Relaxed structures from a DFT study of an As vacancy near the interface of Al2O3 on As-terminated GaAs(001)

They can include metastable forms and reference structures, such as a clean host or a free molecule. Learned potentials proposed many of the starting structures, and made any amorphous part.

A periodic cell (Al56As55Ga48H4O78, charge -2, net moment 1 μB), relaxed in r2SCAN:
241
Lattice="11.3358 0 0 0 11.3358 0 -0.0883 -0.3394 31.3893" pbc="T T T"
As 9.682 3.444 0.104
As 3.637 3.556 0.305
As 1.111 6.537 0.288
As 7.512 7.224 0.338
As 1.089 0.517 0.436
H 0.045 5.478 0.514
As 10.257 10.055 0.534
As 4.908 10.14 0.753
As 6.586 0.602 0.935
Ga 8.565 5.233 1.45
Ga 11.277 2.491 1.655
Ga 5.403 2.692 1.782
Ga 2.677 5.284 1.76
Ga 11.3 8.123 1.769
Ga 5.914 8.153 1.915
Ga 2.852 11.067 1.908
Ga 8.584 10.929 2.088
As 7.089 3.95 3.074
As 4.247 6.713 3.106
As 9.861 6.65 3.135
As 1.463 9.495 3.205
As 4.191 1.189 3.34
As 9.955 1.173 3.31
As 1.344 3.851 3.289
As 7.159 9.531 3.484
Ga 5.654 5.296 4.592
Ga 2.845 8.073 4.612
Ga 0.046 10.981 4.61
Ga 8.455 2.57 4.663
Ga 11.201 5.27 4.684
Ga 8.577 8.016 4.724
Ga 5.636 11.046 4.706
Ga 2.844 2.566 4.817
As 1.434 6.643 6.025
As 10.01 9.503 6.025
As 4.177 9.596 6.021
As 1.367 1.09 6.094
As 7.111 1.077 6.081
As 7.024 6.712 6.078
As 4.452 3.86 6.232
As 9.673 4.006 6.25
Ga 0.056 8.094 7.444
Ga 5.614 8.206 7.405
Ga 8.552 10.921 7.39
Ga 11.228 2.513 7.455
Ga 2.883 5.281 7.468
Ga 2.795 11 7.48
Ga 6.046 2.429 7.871
Ga 8.083 5.383 7.885
As 4.27 6.757 8.848
As 7.081 9.568 8.848
As 4.253 1.05 8.875
As 9.859 1.045 8.853
As 1.391 3.884 8.861
As 9.901 6.766 8.861
As 1.409 9.536 8.876
Ga 8.025 2.409 9.866
Ga 6.114 5.405 9.853
Ga 2.88 2.518 10.273
Ga 11.234 5.265 10.254
Ga 2.814 8.11 10.299
Ga 8.537 8.196 10.288
Ga -0.021 10.975 10.27
Ga 5.634 10.956 10.288
As 9.634 3.835 11.479
As 4.448 4.029 11.462
As 1.41 1.068 11.637
As 7.065 1.034 11.698
As 1.369 6.658 11.665
As 7.12 6.763 11.685
As 4.21 9.562 11.689
As 9.911 9.588 11.733
Ga 11.155 2.46 12.871
Ga 5.681 2.579 12.995
Ga 2.899 5.279 13
Ga 5.685 8.192 13.042
Ga 8.461 5.289 13.126
Ga 11.278 8.061 13.077
Ga 2.821 11.01 13.102
Ga 8.5 10.992 13.172
As 1.352 3.772 14.284
As 4.265 1.204 14.421
As 1.378 9.489 14.433
As 9.949 1.108 14.507
As 4.296 6.784 14.457
As 7.035 3.878 14.622
As 9.894 6.699 14.602
As 7.033 9.544 14.579
Ga 11.255 5.035 15.815
Ga 2.757 2.489 15.886
Ga 2.839 8.168 15.869
Ga 0.104 10.978 15.866
Ga 5.658 11.15 15.865
Ga 8.531 2.45 16.041
Ga 5.485 5.276 15.975
Ga 8.529 8.206 16.068
As 1.925 6.053 16.969
As 9.583 10.119 17.119
As 3.699 10.208 17.123
As 1.844 0.622 17.357
As 10.144 3.609 17.449
As 3.677 4.307 17.374
As 7.044 1.026 17.529
As 7.042 6.671 17.487
H 5.947 2.11 17.719
H 1.427 6.255 18.391
Al 8.713 5.21 18.567
Al 10.033 9.844 19.393
Al 4.23 10.271 19.474
O 9.732 6.114 19.692
Al 6.388 7.394 19.701
O 10.89 8.333 19.961
O 5.058 8.739 20.001
O 5.295 0.296 20.089
O 8.194 4.328 20.137
O 8.408 10.138 20.114
O 2.226 7.496 20.231
O 2.567 10.315 20.171
Al 7.263 0.133 20.26
O 2.715 1.99 20.273
Al 1.469 0.573 20.417
O 5.47 3.257 20.427
O 5.116 6.265 20.45
Al 1.18 9.08 20.39
O 0.056 10.658 20.403
O 8.247 1.605 20.569
Al 4.433 1.8 20.575
O 0.248 1.966 20.617
O 0.346 4.633 20.631
Al 3.934 7.566 20.702
Al 7.239 3.074 20.815
O 2.834 4.683 20.811
Al 1.541 5.914 20.784
O 7.731 7.75 20.784
Al 9.878 4.761 20.925
Al 9.581 7.425 20.915
Al 1.523 3.269 20.952
Al 4.584 4.707 21.14
Al 9.973 1.661 21.295
Al 7.859 9.242 21.855
O 9.686 3.273 22.076
O 9.592 8.902 22.149
O 7.197 10.925 22.11
O 9.723 6.06 22.175
O 1.054 9.058 22.168
O 1.764 0.625 22.294
O 4.391 1.713 22.349
O 3.754 7.731 22.438
Al 10.918 10.119 22.396
O 10.133 0.399 22.499
O 1.324 6.369 22.509
O 7.003 2.925 22.596
O 1.469 3.446 22.903
O 4.838 4.552 22.858
O 4.145 10.257 22.944
Al 3.399 0.402 23.031
Al 2.061 7.917 23.025
O 6.67 8.528 23.166
Al 4.928 8.818 23.273
Al 8.562 3.071 23.431
Al 5.443 2.614 23.454
Al 1.333 1.8 23.593
Al 7.504 0.224 23.747
Al 1.304 5.068 23.717
Al 9.532 5.948 23.906
O 8.628 1.548 24.232
O 11.187 10.319 24.201
O 6.005 0.947 24.361
O 8.488 4.522 24.377
O 2.74 1.137 24.508
O 8.749 7.405 24.463
Al 10.034 0.404 24.564
O -0.047 1.784 24.629
Al 4.593 5.071 24.6
O 2.751 5.618 24.603
O 8.64 10.414 24.567
O 11.094 5.391 24.653
O 2.045 8.488 24.678
Al 6.728 7.676 24.826
O 4.912 8.249 24.941
O 4.944 3.333 24.953
O 6.283 5.944 25.025
Al 9.107 8.893 25.366
Al 0.763 9.518 25.422
Al 3.468 9.019 25.824
Al 7.502 4.909 25.854
Al 5.605 0.381 26.003
O 4.247 10.607 25.954
Al 2.848 0.563 26.211
O 7.552 8.52 26.27
O 10.715 8.758 26.319
Al -0.045 1.982 26.426
Al 2.727 6.039 26.412
O 1.911 10.354 26.392
O 10.288 0.495 26.521
O 4.154 5.055 26.488
Al 10.815 5.129 26.503
O 8.984 5.644 26.627
Al 4.73 3.4 26.739
O 4.459 1.534 26.834
O 1.694 1.897 26.808
O 6.984 0.074 26.928
O 10.585 3.475 26.929
O 6.561 3.836 26.959
O 1.127 5.621 26.976
O 3.157 7.696 26.979
Al 7.684 8.387 28
Al 11.094 8.698 28.162
Al 10.309 0.297 28.311
O 3.747 3.165 28.427
Al 8.827 5.663 28.416
O 7.397 6.722 28.5
Al 1.722 2.37 28.562
O 9.371 8.604 28.628
Al 6.932 0.139 28.65
O 11.179 1.781 28.699
Al 6.814 3.576 28.742
O 10.544 5.514 28.684
O 1.032 7.63 28.701
O 0.202 10.352 28.701
Al 4.439 1.408 28.753
Al 2.96 7.721 28.785
O 8.484 4.021 28.896
Al 1.038 5.748 28.944
O 5.134 -0.225 28.999
O 2.666 0.887 28.997
O 6.232 1.938 28.983
O 8.766 -0.019 29.118
Al 10.529 3.537 29.142
O 2.905 5.898 29.058
O 1.053 3.894 29.151
O 7.035 9.514 29.209
O 4.832 7.775 29.303
O 5.65 4.846 29.374
O 2.96 9.44 29.39
Al 1.774 10.768 29.61
Al 3.895 4.495 29.658
Al 4.799 9.543 29.748
Al 6.087 6.548 29.773
Al 8.715 9.691 30.023
H 6.901 0.413 30.868

A periodic cell (Al56As55Ga48H4O78, charge -2, net moment 1 μB), relaxed in r2SCAN:
241
Lattice="11.3358 0 0 0 11.3358 0 -0.0883 -0.3394 31.3893" pbc="T T T"
As 9.65 3.451 0.061
As 3.676 3.503 0.26
As 1.154 6.508 0.277
As 7.564 7.286 0.306
As 0.893 0.384 0.391
H 0.09 5.448 0.508
As 10.345 9.999 0.558
As 4.877 10.122 0.75
As 6.59 0.558 0.93
Ga 8.596 5.257 1.435
Ga 11.18 2.503 1.66
Ga 2.74 5.241 1.712
Ga 5.41 2.653 1.782
Ga 0.061 8.042 1.832
Ga 5.922 8.142 1.898
Ga 2.777 10.997 1.908
Ga 8.601 10.908 2.109
As 7.094 3.95 3.037
As 9.87 6.649 3.139
As 4.274 6.697 3.082
As 1.36 3.819 3.171
As 4.151 1.138 3.302
As 9.95 1.143 3.321
As 1.466 9.457 3.266
As 7.171 9.493 3.471
Ga 8.427 2.554 4.644
Ga 5.68 5.29 4.581
Ga 11.311 5.262 4.587
Ga 2.897 8.041 4.647
Ga 2.755 2.517 4.736
Ga 0.025 10.948 4.667
Ga 5.635 11.001 4.694
Ga 8.572 7.999 4.765
As 1.431 6.651 6.028
As 1.398 1.028 6.104
As 7.068 1.07 6.06
As 4.282 3.885 6.081
As 9.911 3.903 6.056
As 7.087 6.621 6.123
As 4.243 9.521 6.067
As 9.961 9.518 6.074
Ga 11.243 2.391 7.517
Ga 2.824 5.263 7.508
Ga 0.06 8.121 7.47
Ga 5.689 8.125 7.496
Ga 2.814 10.935 7.512
Ga 8.555 11.003 7.489
Ga 5.671 2.43 7.585
Ga 8.576 5.27 7.609
As 4.207 1.016 8.906
As 1.342 3.875 8.89
Ga 7.121 3.862 8.942
As 4.248 6.709 8.907
As 9.969 6.775 8.897
As 1.389 9.544 8.91
As 7.067 9.594 8.882
As 9.714 1.197 8.976
Ga 11.205 11.02 10.235
Ga 2.78 2.467 10.296
Ga 8.484 8.162 10.286
Ga 5.649 5.332 10.415
Ga 11.224 5.251 10.377
Ga 2.803 8.138 10.351
Ga 5.716 11.065 10.381
As 9.593 3.835 11.516
As 7.211 1.25 11.568
As 1.327 1.043 11.678
As 4.198 3.901 11.744
As 1.364 6.689 11.722
As 4.226 9.611 11.695
As 9.843 9.586 11.735
As 7.091 6.765 11.776
Ga 11.105 2.515 12.903
Ga 5.725 2.481 13.051
Ga 11.231 8.092 13.1
Ga 5.65 8.234 13.102
Ga 2.796 11.014 13.124
Ga 8.389 11.068 13.112
Ga 2.756 5.296 13.181
Ga 8.505 5.28 13.185
As 1.275 3.746 14.41
As 9.907 1.103 14.505
As 4.236 1.189 14.478
As 4.262 6.797 14.512
As 1.352 9.496 14.46
As 7.019 9.578 14.606
As 7.015 3.883 14.659
As 9.884 6.725 14.667
Ga 11.196 5.035 15.907
Ga 2.791 8.166 15.916
Ga 0.071 11 15.87
Ga 5.62 11.128 15.906
Ga 2.749 2.488 15.956
Ga 5.467 5.277 16.007
Ga 8.509 2.441 16.057
Ga 8.512 8.238 16.086
As 1.894 6.04 17.033
As 9.562 10.15 17.14
As 3.662 10.191 17.158
As 1.814 0.609 17.404
As 3.672 4.314 17.426
As 10.092 3.586 17.515
As 7.029 6.691 17.496
As 7.023 1.009 17.561
H 5.925 2.087 17.782
H 1.404 6.233 18.465
Al 8.683 5.224 18.582
Al 10.049 9.842 19.391
Al 4.239 10.264 19.485
O 9.733 6.123 19.687
Al 6.406 7.397 19.709
O 10.912 8.333 19.966
O 5.078 8.744 20.024
O 5.294 0.29 20.095
O 8.428 10.142 20.126
Al 7.277 0.143 20.212
O 8.173 4.362 20.171
O 2.249 7.511 20.237
O 2.582 10.32 20.193
O 2.727 2.002 20.268
Al 1.479 0.581 20.372
O 5.477 3.252 20.427
Al 1.201 9.085 20.392
O 0.063 10.658 20.417
O 5.136 6.264 20.457
O 8.262 1.614 20.56
Al 4.442 1.798 20.565
O 0.26 1.971 20.604
O 0.355 4.638 20.624
Al 3.955 7.562 20.703
Al 7.244 3.074 20.811
O 2.843 4.693 20.807
Al 1.548 5.923 20.753
O 7.749 7.757 20.793
Al 1.534 3.276 20.932
Al 9.885 4.766 20.91
Al 9.596 7.43 20.914
Al 4.594 4.705 21.128
Al 9.986 1.669 21.276
Al 7.882 9.264 21.837
O 9.701 3.277 22.067
O 7.204 10.937 22.1
O 9.746 6.063 22.169
O 9.611 8.912 22.154
O 1.072 9.063 22.171
O 1.769 0.626 22.274
O 4.402 1.699 22.343
O 3.779 7.722 22.441
Al 10.941 10.136 22.372
O 10.147 0.416 22.498
O 1.337 6.374 22.491
O 7.012 2.912 22.594
O 4.85 4.537 22.849
O 1.485 3.448 22.885
Al 3.398 0.392 23.007
Al 2.081 7.916 23.008
O 4.136 10.243 22.992
O 6.695 8.538 23.166
Al 4.952 8.812 23.266
Al 5.451 2.604 23.442
Al 8.574 3.069 23.413
Al 1.347 1.802 23.564
Al 7.518 0.232 23.73
Al 1.32 5.067 23.685
Al 9.548 5.941 23.891
O 8.641 1.556 24.231
O 11.21 10.336 24.184
O 6.023 0.941 24.368
O 8.505 4.517 24.369
Al 10.052 0.416 24.527
O 2.747 1.134 24.492
O 8.762 7.394 24.458
O -0.027 1.802 24.611
Al 4.609 5.061 24.583
O 11.112 5.379 24.641
O 2.765 5.607 24.584
O 8.659 10.424 24.556
O 2.065 8.475 24.67
Al 6.753 7.67 24.813
O 4.955 3.322 24.945
O 4.937 8.235 24.937
O 6.3 5.936 25.019
Al 9.126 8.897 25.331
Al 0.787 9.52 25.39
Al 7.516 4.899 25.841
Al 3.495 9.004 25.801
Al 5.629 0.366 26.003
O 4.267 10.593 25.963
Al 2.87 0.549 26.182
O 7.581 8.527 26.259
O 10.738 8.751 26.286
Al -0.01 1.985 26.394
Al 2.74 6.033 26.377
O 1.924 10.35 26.38
O 10.311 0.512 26.503
O 4.162 5.044 26.479
Al 10.836 5.12 26.476
O 9.009 5.628 26.613
Al 4.741 3.388 26.724
O 4.474 1.518 26.837
O 1.72 1.874 26.814
O 7.002 0.06 26.942
O 10.624 3.469 26.947
O 6.57 3.832 26.955
O 1.145 5.615 26.964
O 3.177 7.684 26.962
Al 7.722 8.402 27.987
Al 11.128 8.684 28.109
Al 10.341 0.311 28.277
O 3.767 3.156 28.414
Al 8.85 5.66 28.397
O 7.428 6.734 28.478
Al 1.739 2.36 28.563
O 9.417 8.598 28.615
Al 6.955 0.132 28.662
O 11.214 1.774 28.715
Al 6.828 3.572 28.733
O 10.564 5.512 28.683
O 1.054 7.621 28.681
O 0.213 10.341 28.657
Al 4.456 1.399 28.758
Al 2.979 7.708 28.759
O 8.496 4.022 28.875
Al 1.06 5.74 28.921
O 5.152 -0.239 29.005
O 6.25 1.932 28.988
O 8.818 0.001 29.117
O 2.671 0.885 29.056
Al 10.555 3.536 29.103
O 1.079 3.893 29.143
O 2.928 5.895 29.064
O 7.117 9.529 29.222
O 4.857 7.787 29.285
O 5.676 4.86 29.38
O 2.959 9.428 29.371
Al 3.921 4.486 29.638
Al 1.763 10.742 29.572
Al 6.123 6.567 29.744
Al 4.774 9.543 29.751
Al 8.807 9.713 29.976
H 6.889 0.375 30.858

A periodic cell (Al56As55Ga48H4O78, charge -1), relaxed in r2SCAN:
241
Lattice="11.3358 0 0 0 11.3358 0 -0.0883 -0.3394 31.3893" pbc="T T T"
As 9.61 3.444 0.258
As 3.61 3.564 0.317
As 1.153 6.57 0.331
As 0.859 0.422 0.42
As 7.52 7.304 0.363
H 0.076 5.516 0.534
As 10.3 10.048 0.593
As 4.846 10.159 0.77
As 6.548 0.608 0.951
Ga 8.536 5.304 1.529
Ga 11.209 2.531 1.804
Ga 5.366 2.711 1.801
Ga 2.679 5.287 1.794
Ga 0.022 8.081 1.868
Ga 5.885 8.178 1.94
Ga 2.75 11.035 1.93
Ga 8.559 10.972 2.137
As 7.05 3.972 3.1
As 4.239 6.722 3.132
As 9.843 6.676 3.193
As 4.12 1.193 3.325
As 1.34 3.874 3.34
As 1.434 9.498 3.288
As 9.921 1.171 3.395
As 7.138 9.55 3.503
Ga 5.628 5.306 4.632
Ga 8.407 2.598 4.709
Ga 11.177 5.277 4.737
Ga 2.848 8.067 4.658
Ga 0.015 10.983 4.691
Ga 5.592 11.066 4.707
Ga 8.543 8.037 4.768
Ga 2.828 2.569 4.855
As 4.167 9.607 6.042
As 1.352 1.1 6.132
As 7.063 1.089 6.097
As 1.417 6.649 6.055
As 7.004 6.716 6.106
As 9.976 9.506 6.072
As 4.433 3.861 6.259
As 9.645 4.018 6.283
Ga 5.601 8.216 7.429
Ga 8.511 10.935 7.412
Ga 11.207 2.525 7.483
Ga 2.863 5.28 7.495
Ga 0.035 8.095 7.478
Ga 2.781 11.004 7.509
Ga 6.039 2.437 7.917
Ga 8.044 5.391 7.932
As 9.839 1.048 8.862
As 4.237 1.056 8.892
As 1.371 3.89 8.881
As 4.249 6.768 8.857
As 9.881 6.765 8.879
As 1.393 9.539 8.89
As 7.059 9.575 8.868
Ga 8.03 2.408 9.9
Ga 6.071 5.419 9.887
Ga 2.862 2.52 10.287
Ga 11.217 5.272 10.272
Ga 2.796 8.113 10.316
Ga 8.524 8.203 10.302
Ga 5.613 10.962 10.307
Ga 11.299 10.979 10.281
As 9.618 3.841 11.487
As 4.433 4.031 11.466
As 1.393 1.07 11.643
As 7.049 1.035 11.708
As 1.355 6.661 11.674
As 7.106 6.77 11.694
As 4.192 9.565 11.698
As 9.899 9.591 11.738
Ga 11.142 2.462 12.876
Ga 5.67 2.585 13.001
Ga 2.887 5.285 13.008
Ga 8.445 5.293 13.135
Ga 11.268 8.065 13.083
Ga 5.669 8.198 13.051
Ga 2.806 11.014 13.11
Ga 8.491 10.993 13.177
As 1.345 3.771 14.278
As 4.253 1.209 14.418
As 1.368 9.489 14.435
As 9.94 1.108 14.503
As 4.284 6.785 14.459
As 7.024 3.879 14.623
As 9.886 6.699 14.599
As 7.024 9.546 14.576
Ga 11.249 5.033 15.808
Ga 2.748 2.491 15.885
Ga 2.829 8.171 15.873
Ga 0.094 10.978 15.863
Ga 5.654 11.156 15.855
Ga 8.523 2.446 16.034
Ga 5.475 5.276 15.972
Ga 8.523 8.204 16.061
As 1.914 6.05 16.965
As 9.564 10.127 17.101
As 3.699 10.212 17.105
As 1.838 0.62 17.351
As 10.149 3.592 17.433
As 3.668 4.308 17.369
As 7.039 1.029 17.52
As 7.044 6.662 17.463
H 5.943 2.113 17.712
H 1.401 6.237 18.386
Al 8.717 5.199 18.535
Al 10.047 9.846 19.366
Al 4.252 10.268 19.449
O 9.748 6.107 19.644
Al 6.401 7.388 19.674
O 10.907 8.33 19.922
O 5.079 8.736 19.972
O 5.312 0.291 20.074
O 8.21 4.321 20.111
O 8.427 10.139 20.101
O 2.59 10.306 20.14
O 2.739 1.989 20.242
O 2.254 7.498 20.187
Al 7.276 0.127 20.25
Al 1.203 9.072 20.348
Al 1.496 0.563 20.38
O 5.489 3.26 20.418
O 5.137 6.261 20.435
O 0.077 10.649 20.374
O 8.257 1.6 20.564
Al 4.455 1.801 20.556
O 0.271 1.953 20.61
O 0.367 4.628 20.59
Al 1.565 5.912 20.721
Al 3.956 7.565 20.674
Al 7.257 3.075 20.805
O 2.857 4.68 20.774
O 7.744 7.746 20.752
Al 1.547 3.267 20.906
Al 9.896 4.752 20.881
Al 9.592 7.418 20.862
Al 4.601 4.707 21.13
Al 9.989 1.653 21.279
Al 7.876 9.23 21.834
O 9.706 3.271 22.055
O 9.726 6.057 22.12
O 9.607 8.876 22.117
O 1.077 9.047 22.128
O 7.202 10.909 22.095
O 1.821 0.599 22.252
O 4.423 1.712 22.332
Al 10.934 10.089 22.347
O 1.363 6.366 22.45
O 3.779 7.724 22.412
O 10.139 0.364 22.461
O 7.021 2.946 22.59
O 1.506 3.441 22.856
O 4.841 4.547 22.857
O 4.184 10.24 22.948
Al 3.449 0.388 23.009
Al 2.084 7.912 22.984
O 6.698 8.505 23.158
Al 4.957 8.792 23.258
Al 5.459 2.63 23.442
Al 8.586 3.078 23.417
Al 1.39 1.787 23.516
Al 1.338 5.067 23.647
Al 7.505 0.221 23.726
Al 9.541 5.963 23.841
O 8.649 1.539 24.189
O 11.179 10.266 24.158
O 6.017 0.947 24.356
O 8.527 4.532 24.374
Al 10.047 0.373 24.475
O 2.772 1.138 24.48
O -0.002 1.707 24.514
O 8.765 7.396 24.46
O 8.641 10.407 24.548
Al 4.611 5.069 24.606
O 11.125 5.436 24.557
O 2.75 5.601 24.593
O 2.065 8.47 24.644
Al 6.754 7.665 24.827
O 4.931 8.223 24.931
O 4.985 3.335 24.96
O 6.315 5.932 25.043
Al 9.126 8.894 25.348
Al 0.779 9.498 25.379
Al 3.483 8.998 25.796
Al 7.547 4.906 25.866
O 4.259 10.589 25.937
Al 5.611 0.373 25.994
Al 2.86 0.541 26.173
Al -0.01 1.967 26.271
Al 10.839 5.089 26.341
O 7.587 8.508 26.282
O 10.733 8.758 26.3
Al 2.706 6.023 26.396
O 1.919 10.334 26.36
O 10.318 0.511 26.482
O 4.143 5.047 26.483
Al 4.751 3.399 26.744
O 10.627 3.451 26.661
O 9.053 5.626 26.661
O 4.449 1.516 26.83
O 1.678 1.833 26.825
O 6.982 0.066 26.933
O 6.584 3.855 26.986
O 1.084 5.623 26.976
O 3.146 7.684 26.963
Al 7.732 8.384 28.015
Al 11.122 8.726 28.118
Al 10.311 0.376 28.264
O 3.809 3.17 28.423
Al 8.874 5.609 28.445
O 7.458 6.716 28.53
Al 1.623 2.339 28.569
O 9.42 8.628 28.637
Al 6.927 0.137 28.652
O 1.021 7.628 28.691
O 0.193 10.395 28.666
Al 4.426 1.41 28.75
O 11.12 1.861 28.773
Al 6.813 3.571 28.768
Al 2.949 7.713 28.766
O 10.543 5.444 28.907
Al 1.024 5.736 28.921
O 5.12 -0.238 29.001
O 6.229 1.926 28.997
O 8.487 3.987 28.96
O 2.894 5.897 29.048
O 8.793 0.038 29.108
O 2.63 0.915 29.083
O 1.087 3.89 29.221
O 7.114 9.539 29.227
O 4.838 7.792 29.304
Al 10.551 3.574 29.445
O 5.659 4.866 29.42
O 2.927 9.436 29.386
Al 3.892 4.493 29.648
Al 1.74 10.761 29.599
Al 6.114 6.571 29.772
Al 4.742 9.551 29.764
Al 8.805 9.762 29.968
H 6.86 0.397 30.882

A periodic cell (Al56As55Ga48H4O78, charge -1), relaxed in r2SCAN:
241
Lattice="11.3358 0 0 0 11.3358 0 -0.0883 -0.3394 31.3893" pbc="T T T"
As 9.631 3.466 0.057
As 3.63 3.524 0.271
As 1.1 6.523 0.263
As 7.544 7.313 0.315
As 0.881 0.393 0.378
H 0.023 5.477 0.497
As 10.33 10.008 0.546
As 4.859 10.162 0.739
As 6.574 0.591 0.931
Ga 8.572 5.277 1.424
Ga 11.178 2.515 1.634
Ga 2.679 5.269 1.697
Ga 5.376 2.68 1.775
Ga 0.036 8.063 1.827
Ga 5.892 8.19 1.882
Ga 2.756 11.018 1.901
Ga 8.58 10.913 2.089
As 7.068 3.976 3.012
As 4.198 6.772 3.018
As 9.843 6.681 3.144
As 1.31 3.851 3.183
As 9.969 1.127 3.277
As 4.119 1.162 3.303
As 1.438 9.484 3.265
As 7.142 9.526 3.478
Ga 8.452 2.534 4.542
Ga 5.604 5.375 4.459
Ga 11.262 5.302 4.61
Ga 2.716 2.542 4.724
Ga 2.855 8.081 4.656
Ga 0.014 10.959 4.679
Ga 5.599 11.037 4.702
Ga 8.556 8.036 4.764
As 7.083 1.128 6.008
As 9.821 3.901 6.032
As 4.242 3.987 5.978
As 1.399 6.68 6.049
As 6.984 6.673 6.03
As 1.364 1.067 6.126
As 4.215 9.556 6.083
As 9.934 9.553 6.106
Ga 6.03 2.923 7.354
Ga 7.978 4.858 7.393
Ga 11.215 2.479 7.495
Ga 2.858 5.325 7.499
Ga 5.632 8.115 7.495
Ga 11.279 8.054 7.499
Ga 8.486 11.039 7.472
Ga 2.874 11.052 7.523
As 4.418 1.275 8.773
As 9.7 6.553 8.761
As 1.374 3.893 8.864
As 1.399 9.542 8.881
As 7.066 9.577 8.865
As 9.7 1.238 8.969
As 4.393 6.58 8.964
Ga 2.863 2.49 10.248
Ga 11.231 5.322 10.235
Ga 8.488 8.091 10.243
Ga 5.67 11.084 10.243
Ga 6.035 4.961 10.346
Ga 2.869 8.096 10.299
Ga 11.237 11.007 10.262
Ga 8.07 2.897 10.362
As 1.404 1.042 11.628
As 4.252 9.624 11.644
As 4.244 3.928 11.702
As 9.828 3.97 11.733
As 1.364 6.699 11.67
As 7.104 6.718 11.746
As 9.853 9.545 11.69
As 7.069 1.101 11.752
Ga 11.251 2.437 12.976
Ga 5.672 8.216 13.045
Ga 5.642 2.532 13.13
Ga 2.79 5.314 13.123
Ga 11.262 8.092 13.08
Ga 2.825 10.996 13.101
Ga 8.489 10.981 13.172
Ga 8.485 5.366 13.273
As 1.351 3.765 14.418
As 1.376 9.495 14.444
As 9.952 1.086 14.521
As 4.229 1.162 14.505
As 4.276 6.813 14.48
As 7.03 9.542 14.595
As 7.03 3.888 14.674
As 9.932 6.754 14.694
Ga 11.231 5.031 15.904
Ga 2.818 8.17 15.904
Ga 0.106 10.975 15.889
Ga 5.648 11.112 15.906
Ga 2.779 2.49 15.989
Ga 5.48 5.304 16.003
Ga 8.526 2.432 16.066
Ga 8.532 8.239 16.115
As 1.919 6.051 17.018
As 9.577 10.156 17.146
As 3.686 10.183 17.162
As 1.836 0.603 17.409
As 3.701 4.336 17.434
As 7.038 1.006 17.547
As 10.117 3.586 17.5
As 7.043 6.692 17.499
H 5.935 2.087 17.733
H 1.431 6.27 18.441
Al 8.697 5.215 18.581
Al 10.045 9.84 19.406
Al 4.242 10.259 19.499
O 9.738 6.116 19.687
Al 6.403 7.394 19.718
O 10.909 8.329 19.962
O 5.077 8.736 20.027
O 5.304 0.288 20.093
O 8.417 10.134 20.122
O 8.183 4.346 20.155
O 2.244 7.5 20.237
O 2.58 10.313 20.189
Al 7.273 0.133 20.252
O 2.727 1.994 20.265
Al 1.479 0.574 20.392
O 5.479 3.248 20.422
Al 1.198 9.077 20.396
O 0.063 10.654 20.417
O 5.134 6.258 20.454
O 8.26 1.606 20.559
Al 4.442 1.795 20.57
O 0.259 1.966 20.604
O 0.356 4.633 20.621
Al 3.951 7.554 20.708
Al 7.245 3.07 20.81
O 2.844 4.687 20.806
Al 1.549 5.916 20.77
O 7.751 7.747 20.793
Al 1.534 3.27 20.936
Al 9.887 4.761 20.917
Al 9.598 7.424 20.916
Al 4.594 4.699 21.129
Al 9.985 1.664 21.281
Al 7.878 9.249 21.849
O 9.698 3.273 22.067
O 7.206 10.928 22.107
O 9.743 6.058 22.171
O 9.611 8.907 22.151
O 1.07 9.057 22.173
O 1.771 0.623 22.279
O 4.4 1.7 22.344
O 3.773 7.717 22.444
Al 10.94 10.13 22.381
O 10.145 0.41 22.497
O 1.33 6.369 22.499
O 7.011 2.91 22.591
O 4.849 4.533 22.849
O 1.482 3.445 22.886
Al 3.401 0.391 23.015
Al 2.077 7.911 23.016
O 4.143 10.244 22.963
O 6.688 8.53 23.165
Al 4.946 8.811 23.266
Al 5.45 2.607 23.443
Al 8.571 3.066 23.416
Al 1.345 1.8 23.568
Al 7.515 0.228 23.739
Al 1.313 5.062 23.695
Al 9.542 5.938 23.895
O 8.638 1.552 24.232
O 11.211 10.337 24.188
O 6.018 0.94 24.365
O 8.497 4.514 24.367
Al 10.049 0.413 24.533
O 2.745 1.133 24.495
O 8.755 7.394 24.456
O -0.032 1.804 24.611
Al 4.606 5.061 24.584
O 11.105 5.376 24.646
O 2.762 5.608 24.583
O 8.658 10.418 24.557
O 2.063 8.479 24.674
Al 6.746 7.668 24.815
O 4.956 3.323 24.947
O 4.932 8.239 24.937
O 6.291 5.935 25.018
Al 9.12 8.892 25.337
Al 0.784 9.521 25.397
Al 7.506 4.896 25.839
Al 3.491 9.005 25.807
Al 5.621 0.369 26.001
O 4.26 10.597 25.955
Al 2.863 0.551 26.186
O 7.572 8.524 26.26
O 10.732 8.75 26.287
Al -0.017 1.988 26.394
Al 2.736 6.035 26.376
O 1.919 10.35 26.39
O 10.306 0.514 26.502
O 4.156 5.044 26.481
Al 10.828 5.124 26.485
O 8.995 5.629 26.608
Al 4.735 3.39 26.726
O 4.466 1.52 26.836
O 1.712 1.877 26.817
O 6.998 0.065 26.934
O 10.615 3.471 26.953
O 6.562 3.836 26.961
O 1.143 5.614 26.963
O 3.175 7.683 26.965
Al 7.709 8.402 27.988
Al 11.118 8.684 28.109
Al 10.332 0.313 28.276
O 3.766 3.159 28.421
Al 8.838 5.663 28.39
O 7.419 6.736 28.486
Al 1.728 2.362 28.566
O 9.405 8.6 28.612
Al 6.947 0.138 28.653
O 11.205 1.775 28.718
Al 6.819 3.575 28.738
O 10.555 5.519 28.663
O 1.048 7.624 28.678
O 0.202 10.342 28.656
Al 4.449 1.402 28.751
Al 2.971 7.71 28.761
O 8.489 4.026 28.876
Al 1.051 5.744 28.914
O 5.145 -0.235 28.993
O 6.243 1.934 28.991
O 8.807 0.007 29.115
O 2.665 0.89 29.058
Al 10.543 3.538 29.088
O 1.066 3.897 29.143
O 2.918 5.899 29.074
O 7.105 9.534 29.221
O 4.848 7.791 29.29
O 5.668 4.861 29.396
O 2.953 9.432 29.367
Al 3.91 4.49 29.642
Al 1.756 10.744 29.561
Al 6.111 6.572 29.75
Al 4.768 9.55 29.742
Al 8.797 9.718 29.967
H 6.869 0.408 30.862
